Simulation summary

[r²SCAN+rVV10] monoclinic Bi2YTl3Te6 (C2/m): calculated E_g (direct) = 1.24 eV, calculated SOC-corrected band gap = 0.19 eV
[r²SCAN+U] monoclinic Fe5Si3O12 (Cc): band-gap shift per unit pressure = -13.8 meV/GPa, calculated slope of E_g versus the natural logarithm of volume = 2.25 eV, calculated a_V (lowest direct gap) = 2.18 eV, fractional change in magnetic moment per fractional change in volume = 0.03, bulk modulus B = 163 GPa